Ca2LaZn3 (P4/mmm) was studied in BEEF-vdW (remark: doubtful: it includes the strain energy of another functional's geometry), where its E_f equals -0.30 eV atom⁻¹.

Within PET-OMAD-S (machine-learned potential), orthorhombic Ru6LaBa2Sb6 (Fmmm, orthorhombic) is found to have an E_f of -0.41 eV atom⁻¹.

Within r2SCAN meta-GGA, monoclinic LaCN2Cl (P21/m, monoclinic) is found to have an E_f of -1.52 eV atom⁻¹.

Within PET-MAD-S 1.6 (machine-learned potential), orthorhombic InAg3 (Pmmn, orthorhombic) is found to have an E_f of -0.05 eV atom⁻¹.

tetragonal NiPdPt2Co2 (P4mm, tetragonal) was studied in PET-OMat-S (machine-learned potential), where its E_f equals -0.05 eV atom⁻¹.

rhombohedral In3Ca4 (R-3, rhombohedral) was studied in optPBE-vdW (remark: doubtful: it includes the strain energy of another functional's geometry), where its E_f equals -0.45 eV atom⁻¹.

triclinic InCu4Pd7 (P-1, triclinic) was studied in optPBE-vdW (remark: doubtful: it includes the strain energy of another functional's geometry), where its E_f equals -0.17 eV atom⁻¹.

Within GGA-PBEsol, orthorhombic SnSr2P2 (Cmc21, orthorhombic) is found to have an E_f of -0.84 eV atom⁻¹.

orthorhombic Sc4Sb3Te (Cmmm, orthorhombic) was studied in HSE06 hybrid DFT (remark: doubtful: it includes the strain energy of another functional's geometry), where its E_f equals -1.20 eV atom⁻¹.

orthorhombic In5La3 (Cmcm, orthorhombic) was studied in PET-OMat-S (machine-learned potential), where its E_f equals -0.56 eV atom⁻¹.

Within HSE06 hybrid DFT, orthorhombic LiNaTe (Pnma, orthorhombic) is found to have an E_f of -1.13 eV atom⁻¹.

Within SevenNet-l3i5 (machine-learned potential), TlCuF3 (I4/mcm) is found to have an E_f of -1.69 eV atom⁻¹.

LiTaO2 (P63/mmc) was studied in SevenNet-0 (machine-learned potential), where its E_f equals -2.33 eV atom⁻¹.

Within GGA-PBEsol, tetragonal Rh4Mg8Ca (I4/mmm, tetragonal) is found to have an E_f of -0.33 eV atom⁻¹.

Within MACE-MPA-0 (machine-learned potential), triclinic Al4Ag3Cu3Co4 (P-1, triclinic) is found to have an E_f of -0.06 eV atom⁻¹.

Ti6W3CoNi2 (Cmmm) was studied in DFT-LDA (remark: doubtful: it includes the strain energy of another functional's geometry), where its E_f equals -0.22 eV atom⁻¹.